Simulation summary

Al1 Si1 Te1 [R-3m, #166]
functional: rVV10
harmonic average of the effective mass of holes over crystal directions: 0.284 mₑ
GH: 21.25 GPa
Hill-averaged Young's modulus: 52.89 GPa
elastic stiffness constant C11: 93.47 GPa
elastic stiffness constant C12: 24.54 GPa